DFT results

1. low-density a-InGaZnO4 model with ρ = 5.24 g·cm⁻³, Ga atom (with a share of the trapped electrons; neighbours O at 1.86, 1.88 and 1.88 Å; nearest metal In at 2.70 Å; 3.15 Å from the defect) at interstitial H (charge -1; as a hydroxyl; nearest metals In at 2.4 Å, In at 2.5 Å, Zn at 2.6 Å, Zn at 2.8 Å and Ga at 3.1 Å): LAK on r²SCAN geometries (remark: such values missed their lab check; a learned potential made the glass; metals trap two of the electrons, and in HSE06 such forms are almost never as stable as charge +1; includes a lasting rearrangement of the glass) quadrupole coupling C_Q of ⁷¹Ga 12.8 MHz, field-gradient asymmetry η 0.48